Calculated properties

Within PET-MAD-S 1.6 (machine-learned potential), Ga₁₀N₈AsP [#21] is found to have a Debye characteristic temperature from elastic data of 506.8 K.